Calculated properties

At the PBEsol+DMFT level, CoAsS (P2$_{1}$/c, monoclinic) shows a maximum long-time d-shell magnetic moment in the paramagnetic phase of 0.000 μB and a largest instantaneous d-electron local moment of 1.320 μB. According to PBEsol+DMFT, Al$_{2}$Fe$_{9}$Ge (P$\bar{3}$m1, trigonal) has a maximum long-time d-shell magnetic moment in the paramagnetic phase of 1.699 μB, a largest instantaneous d-electron local moment of 2.278 μB and a mass enhancement m*/m of 4.369. At the PBEsol+DMFT level, CoIrTi$_{4}$ (P4/mmm, tetragonal) shows a maximum long-time d-shell magnetic moment in the paramagnetic phase of 0.252 μB, a largest instantaneous d-electron local moment of 1.648 μB and a mass enhancement m*/m of 1.269. According to PBEsol+DMFT, AgRh$_{7}$ (Fm$\bar{3}$m, cubic) has a maximum long-time d-shell magnetic moment in the paramagnetic phase of 0.189 μB, a largest instantaneous d-electron local moment of 1.342 μB and a mass enhancement m*/m of 1.270. According to PBEsol+DMFT, RhZnTe (F$\bar{4}$3m, cubic) (on the lattice of MnRhTe) has a maximum long-time d-shell magnetic moment in the paramagnetic phase of 0.059 μB, a largest instantaneous d-electron local moment of 1.054 μB and a mass enhancement m*/m of 1.070. According to PBEsol+DMFT, AlTi$_{3}$Ag$_{3}$Co (C222, orthorhombic) has a maximum long-time d-shell magnetic moment in the paramagnetic phase of 0.529 μB, a largest instantaneous d-electron local moment of 1.736 μB and a mass enhancement m*/m of 1.436. According to PBEsol+DMFT, Fe$_{2}$TaP$_{2}$ (P$\bar{3}$m1, trigonal) has a maximum long-time d-shell magnetic moment in the paramagnetic phase of 0.294 μB, a largest instantaneous d-electron local moment of 1.675 μB and a mass enhancement m*/m of 1.300. According to PBEsol+DMFT, W2Mo2SeTe7 (Cm) (+1% biaxial strain in the (100) plane) has a maximum long-time d-shell magnetic moment in the paramagnetic phase of 0.031 μB and a largest instantaneous d-electron local moment of 1.784 μB. According to PBEsol+DMFT, ordered Ta$_{0.75}$Nb$_{0.25}$ (Cmcm, orthorhombic) has a maximum long-time d-shell magnetic moment in the paramagnetic phase of 0.115 μB, a largest instantaneous d-electron local moment of 1.731 μB and a mass enhancement m*/m of 1.028. According to PBEsol+DMFT, Ti$_{2}$FeSi$_{2}$ (Immm, orthorhombic) has a maximum long-time d-shell magnetic moment in the paramagnetic phase of 0.337 μB, a largest instantaneous d-electron local moment of 1.750 μB and a mass enhancement m*/m of 1.319. According to PBEsol+DMFT, CrSiO3 (Pmma, #51) (remark: not the ground state) has a maximum long-time d-shell magnetic moment in the paramagnetic phase of 3.899 μB and a largest instantaneous d-electron local moment of 3.951 μB. According to PBEsol+DMFT, MoCuSr$_{3}$O$_{6}$ (C2/c, monoclinic) has a maximum long-time d-shell magnetic moment in the paramagnetic phase of 0.843 μB and a largest instantaneous d-electron local moment of 1.653 μB. At the PBEsol+DMFT level, V2GaC (P63/mmc) (+2% biaxial strain in the (0001) plane, other dimensions held) shows a maximum long-time d-shell magnetic moment in the paramagnetic phase of 0.147 μB, a largest instantaneous d-electron local moment of 1.806 μB and a mass enhancement m*/m of 1.218. According to PBEsol+DMFT, PdCo2PtIn2 (P3m1) (remark: doubtful: the cells may differ in a second way, such as a distortion that only some of them made, so their differences needn't come from the stated change) has a maximum long-time d-shell magnetic moment in the paramagnetic phase of 1.294 μB, a largest instantaneous d-electron local moment of 1.728 μB and a mass enhancement m*/m of 4.427. According to PBEsol+DMFT, VSnSe3Te (Cm) (on the lattice of VPtSe3Te) has a maximum long-time d-shell magnetic moment in the paramagnetic phase of 1.571 μB, a largest instantaneous d-electron local moment of 2.274 μB and a mass enhancement m*/m of 2.412. At the PBEsol+DMFT level, FeK$_{2}$Se$_{2}$O$_{6}$ (R$\bar{3}$m, rhombohedral) shows a maximum long-time d-shell magnetic moment in the paramagnetic phase of 3.858 μB and a largest instantaneous d-electron local moment of 3.879 μB.